Simulation summary

β-Si3N4 (space group P63/m), Ge on Si's site, charge -1, spin 1/2, about Cs symmetry, nucleus: N with 3 Si at 1.74 Å, 3.0 Å from the atom with the most spin; DFT-HSE06 (remark: this charge is never the stable one); ¹⁴N isotropic hyperfine coupling constant: 4.25 MHz; ¹⁴N dipolar HFCC A_dip (A∥ = A_iso + 2A_dip): 0.88 MHz; ¹⁴N NQCC: -2.32 MHz; asymmetry parameter η: 0.10; Voronoi spin population of the atom: 0.036 electrons; PAW-sphere s spin population of the atom: 0.001 electrons
single Fe adatom on substrate-free graphene with a Stone-Wales defect, where it lands; r²SCAN+rVV10; atoms-in-molecules (AIM) charge on Fe: 0.57 e; local magnetic moment on the Fe atom from Hirshfeld partitioning: 3.86 μB; net magnetic moment (spin): 4 μB; shortest iron–carbon distance: 2.04 Å
AlCl3F(a) → AlCl2F(a) + Cl(a) on RhAl(110)-Al/Rh; RPBE//rev-vdW-DF2; forward barrier E_a,fwd, referenced to the adsorbed reactant: 0.56 eV
gas-phase reaction MoOCl4 + HOSiH2OSiH2OH → MoO(OSiH2OSiH2OH)Cl3 + HCl, second reactant: a molecular model of a pair of neighbouring silanols; surface modeled: silica; ωB97X-D3(BJ); reacting Mo-Cl bond length in reactant 1: 2.27 Å; Mayer bond order (MBO) of the reactive Mo–Cl bond in the first reactant: 1.09; Hirshfeld partial charge on the Mo atom of the first reactant: 0.82 e; H-O distance (shorter reacting bond in the second reactant): 0.96 Å; H-O Mayer bond order (shorter reacting bond in the second reactant): 0.94; H-O distance (longer reacting bond in the second reactant): 0.97 Å
w-AlN with 16.7% Y on the cation sublattice, ordered as complete columns parallel to c, stress-free, Al40Y8N48 cell; DFT-HSE06 (remark: this method missed its lab check); computed bandgap energy (counting any defect levels): 4.55 eV
gaseous CoCl2(NHMe2)⁺, quintet, cation of: dichloro(dimethylamine)cobalt; ωB97M-V//ωB97X-D3(BJ); triplet–quintet electronic energy gap, E(triplet) − E(quintet): 0.29 eV
α-cristobalite SiO2(101) terminated by 4.9 non-geminal single silanol groups per nm², reaction O-Hf(C5H5)(NMe2)2* + H2O2 → O-Hf(C5H5)(NMe2)(OOH)* + HNMe2 (co-reactant's ligand exchange; following O-H* + HfCp(NMe2)3 → O-Hf(C5H5)(NMe2)2* + HNMe2; the grafted Hf is bonded to one O of the surface), 1.63 nm² cell; rev-vdW-DF2//r²SCAN+rVV10 (remark: r2SCAN+rVV10 missed its lab check on barriers; a barrierless path may exist); activation energy from the adsorbed state: 0.37 eV; apparent barrier referenced to separated reactants: -0.36 eV; E_b,rev referenced to the adsorbed products: 0.74 eV; max(E_j − E_i) over all states i and later states j of the reaction path, including the desorbed state: 0.54 eV
gaseous Ta(NtBu)(NMe2)⁺, doublet, cation of: (tert-butylimido)(dimethylamido)tantalum; ωB97X-D3(BJ); Ta partial atomic charge (Hirshfeld): 0.85 e; Hirshfeld charge of the tert-butylimido group: -0.03 e; net Hirshfeld charge on the dimethylamide ligand: 0.18 e; spin population (Hirshfeld) of the tantalum atom: 1.01; Hirshfeld spin population on the NtBu ligand: -0.02; Hirshfeld ρ_spin(NMe₂): 0.00